First-principles data

Task: estimate the PBEsol+DMFT result for AlFe6Sn (space group #123).
Answer: max. long-lived d moment (PM state) 2.398 Bohr magnetons and largest equal-time local magnetic moment of any d shell 2.649 Bohr magnetons

Q: What does PBEsol+DMFT give for AlFe2Mo (space group #225) (remark: not the ground state)?
A: The max. long-lived d moment (PM state) is 0.604 Bohr magnetons and the largest equal-time local magnetic moment of any d shell is 1.782 Bohr magnetons.

Q: What does PBEsol+DMFT give for AgNi2IO6 (space group R3)?
A: The max. long-lived d moment (PM state) is 1.664 Bohr magnetons and the largest equal-time local magnetic moment of any d shell is 1.798 Bohr magnetons.

Q: What does PBEsol+DMFT give for a (110)-oriented CoNiPt2 surface (space group #123) (7.5 Å film)?
A: The max. long-lived d moment (PM state) is 1.859 Bohr magnetons and the largest equal-time local magnetic moment of any d shell is 2.004 Bohr magnetons.

Q: What does PBEsol+DMFT give for boron replacing nitrogen (B_N) in tricobalt nitride (space group #182) (1 in 6)?
A: The max. long-lived d moment (PM state) is 0.646 Bohr magnetons and the largest equal-time local magnetic moment of any d shell is 1.579 Bohr magnetons.

Task: estimate the PBEsol+DMFT result for zinc replacing iron (Zn_Fe) in Fe2Ni7 (space group #189) (1 in 6).
Answer: max. long-lived d moment (PM state) 2.342 Bohr magnetons and largest equal-time local magnetic moment of any d shell 2.635 Bohr magnetons

Q: What does PBEsol+DMFT give for VGa3 (space group I4/mmm)?
A: The max. long-lived d moment (PM state) is 0.244 Bohr magnetons, the largest equal-time local magnetic moment of any d shell is 1.895 Bohr magnetons and the quasiparticle mass renormalisation is 1.318.

Task: estimate the PBEsol+DMFT result for Ti3Co3Ni2Al2 (space group C2/m).
Answer: max. long-lived d moment (PM state) 0.289 Bohr magnetons, largest equal-time local magnetic moment of any d shell 1.606 Bohr magnetons and quasiparticle mass renormalisation 1.370

Q: What does PBEsol+DMFT give for sulfur replacing selenium (S_Se) (next to 1 Cr and 2 V) in CrSe8V3 (space group #166) (1 in 16)?
A: The max. long-lived d moment (PM state) is 2.702 Bohr magnetons and the largest equal-time local magnetic moment of any d shell is 3.079 Bohr magnetons.

Task: estimate the PBEsol+DMFT result for C4Cr7O4V (space group #8).
Answer: max. long-lived d moment (PM state) 1.228 Bohr magnetons, largest equal-time local magnetic moment of any d shell 2.255 Bohr magnetons and quasiparticle mass renormalisation 2.166

Task: estimate the PBEsol+DMFT result for palladium replacing nickel (Pd_Ni) in LaNNi (space group #131) (25% Pd).
Answer: max. long-lived d moment (PM state) 0.033 Bohr magnetons and largest equal-time local magnetic moment of any d shell 0.880 Bohr magnetons

Task: estimate the PBEsol+DMFT result for gallium replacing iron (Ga_Fe) in Heusler Co2FeGe (1 in 8).
Answer: max. long-lived d moment (PM state) 2.565 Bohr magnetons and largest equal-time local magnetic moment of any d shell 2.756 Bohr magnetons

Task: estimate the PBEsol+DMFT result for NbSe3Ta2 (space group #155).
Answer: max. long-lived d moment (PM state) 0.171 Bohr magnetons, largest equal-time local magnetic moment of any d shell 1.761 Bohr magnetons and quasiparticle mass renormalisation 1.061

Q: What does PBEsol+DMFT give for CsF4Fe (space group #57) (remark: not the ground state)?
A: The max. long-lived d moment (PM state) is 4.801 Bohr magnetons and the largest equal-time local magnetic moment of any d shell is 4.820 Bohr magnetons.

Q: What does PBEsol+DMFT give for Fe3SiW2 (space group #194)?
A: The max. long-lived d moment (PM state) is 0.755 Bohr magnetons, the largest equal-time local magnetic moment of any d shell is 1.875 Bohr magnetons and the quasiparticle mass renormalisation is 1.910.

Q: What does PBEsol+DMFT give for a neutral oxygen vacancy (V_O) (site 4 of 4) in CrMgO7P2 (space group #5) (33-atom cell)?
A: The max. long-lived d moment (PM state) is 3.926 Bohr magnetons and the largest equal-time local magnetic moment of any d shell is 3.969 Bohr magnetons.

Q: What does PBEsol+DMFT give for Co4Ga3Ge (space group R3)?
A: The max. long-lived d moment (PM state) is 0.331 Bohr magnetons and the largest equal-time local magnetic moment of any d shell is 1.411 Bohr magnetons.

Task: estimate the PBEsol+DMFT result for a (100)-oriented Ba2S4V surface (space group #139) (11.5 Å film).
Answer: max. long-lived d moment (PM state) 1.619 Bohr magnetons, largest equal-time local magnetic moment of any d shell 2.233 Bohr magnetons and quasiparticle mass renormalisation 2.146

Task: estimate the PBEsol+DMFT result for Pd substituting for Ni in NiWO4 (space group P2/c) (12.5% Pd) (remark: not the ground state).
Answer: max. long-lived d moment (PM state) 1.859 Bohr magnetons and largest equal-time local magnetic moment of any d shell 1.901 Bohr magnetons

Task: estimate the PBEsol+DMFT result for gallium replacing germanium (Ga_Ge) in stannite-type copper cobalt germanium sulfide (1 in 4) (remark: not the ground state).
Answer: max. long-lived d moment (PM state) 2.807 Bohr magnetons and largest equal-time local magnetic moment of any d shell 2.869 Bohr magnetons

Task: estimate the PBEsol+DMFT result for AlAsNi5 (space group #123).
Answer: max. long-lived d moment (PM state) 0.039 Bohr magnetons, largest equal-time local magnetic moment of any d shell 0.990 Bohr magnetons and quasiparticle mass renormalisation 1.346

Q: What does PBEsol+DMFT give for cobalt replacing tin (Co_Sn) in rock-salt tin(II) selenide (space group #225) (12.5% Co)?
A: The max. long-lived d moment (PM state) is 1.833 Bohr magnetons and the largest equal-time local magnetic moment of any d shell is 1.923 Bohr magnetons.

Q: What does PBEsol+DMFT give for a neutral gold vacancy (V_Au) in AuPdZr2 (space group #123) (32-atom cell)?
A: The max. long-lived d moment (PM state) is 0.000 Bohr magnetons and the largest equal-time local magnetic moment of any d shell is 0.776 Bohr magnetons.

Q: What does PBEsol+DMFT give for a neutral cobalt-on-gallium antisite (Co_Ga) in Co3Fe3Ga2 (space group #47) (32-atom cell)?
A: The max. long-lived d moment (PM state) is 2.465 Bohr magnetons and the largest equal-time local magnetic moment of any d shell is 2.701 Bohr magnetons.

Task: estimate the PBEsol+DMFT result for As substituting for Fe in MnFe2Si (space group Fm-3m) (1 in 16).
Answer: max. long-lived d moment (PM state) 2.847 Bohr magnetons and largest equal-time local magnetic moment of any d shell 3.151 Bohr magnetons

Task: estimate the PBEsol+DMFT result for Fe2Pd2Ni5 (space group C2/m).
Answer: max. long-lived d moment (PM state) 2.673 Bohr magnetons and largest equal-time local magnetic moment of any d shell 2.852 Bohr magnetons

Q: What does PBEsol+DMFT give for a (10-10)-oriented CoMn5 surface (space group #189) (7.4 Å film)?
A: The max. long-lived d moment (PM state) is 3.466 Bohr magnetons and the largest equal-time local magnetic moment of any d shell is 3.639 Bohr magnetons.

Task: estimate the PBEsol+DMFT result for the (11-20) surface of YNi2Ga (space group R-3m) (12.3 Å film).
Answer: max. long-lived d moment (PM state) 0.073 Bohr magnetons, largest equal-time local magnetic moment of any d shell 0.985 Bohr magnetons and quasiparticle mass renormalisation 1.186

Task: estimate the PBEsol+DMFT result for phosphorus replacing silicon (P_Si) in O8Si2Sr3V (space group #164) (1 in 6).
Answer: max. long-lived d moment (PM state) 2.911 Bohr magnetons and largest equal-time local magnetic moment of any d shell 2.987 Bohr magnetons

Task: estimate the PBEsol+DMFT result for a (010)-oriented InRh2Y2 surface (space group #71) (8.7 Å film).
Answer: max. long-lived d moment (PM state) 0.052 Bohr magnetons, largest equal-time local magnetic moment of any d shell 1.192 Bohr magnetons and quasiparticle mass renormalisation 1.040

Task: estimate the PBEsol+DMFT result for CoIrTi2 (space group #166).
Answer: max. long-lived d moment (PM state) 0.852 Bohr magnetons and largest equal-time local magnetic moment of any d shell 1.600 Bohr magnetons

Task: estimate the PBEsol+DMFT result for a neutral aluminum vacancy (V_Al) (site 1 of 2) in Al2FeLaO6 (space group #146) (40-atom cell) (remark: not the ground state).
Answer: max. long-lived d moment (PM state) 4.498 Bohr magnetons and largest equal-time local magnetic moment of any d shell 4.549 Bohr magnetons